When the Ni adatom at the Se surface of suspended single-layer Janus 2H-MoSSe is calculated with r2SCAN+rVV10 (remark: not checked against measurements), the neutral defect formation energy referenced to fcc Ni is 2.11 eV. When a Ga atom (with a share of the trapped electrons; neighbours O at 1.92, 1.94 and 2.04 Å; nearest metal In at 2.76 Å; 1.43 Å from the defect) at an O vacancy with one H 2.8 Å away (charge -1; as H on metal; the missing O was bonded to 3 In and 1 Ga; the metals nearest to the vacant site are Ga at 1.4 Å, In at 2.0 Å, In at 2.5 Å, In at 3.6 Å and Ga at 3.9 Å) in amorphous In-Ga-Zn oxide (In:Ga:Zn = 3:1:1) is calculated with r²SCAN (remark: a learned potential made the glass; metals trap two of the electrons, and in HSE06 such forms are almost never as stable as charge +1), the change in atomic-sphere s occupancy Δns (same atom, with the defect minus without) is 0.14. We ran harmonic transition-state theory on RPBE//rev-vdW-DF2 on CH2CCHC* dissociation to CHCCHC* + H* over Si-terminated HfSi(210) (lattice constants b < c < a) and found that its log10 of the forward rate constant in s⁻¹ at 200 °C is -1.2, its log10 of the forward rate constant in s⁻¹ at 300 °C is 1.3, its log10 of the forward rate constant in s⁻¹ at 400 °C is 3.1 and its log10(k_rev/s⁻¹) at 300 °C, per site at unit coverages is 6.8. When O-covered 4H-SiC(11-20) (bare starting surface, 29.8 O nm⁻²) (A = 1.07 nm² per surface cell) is calculated with r2SCAN+rVV10 (remark: a rebuilt layer, which a real surface needn't reach; this method missed its lab check on level shifts), the change in the vacuum level from the unmodified surface, with potentials aligned deep in the slab is 1.44 eV.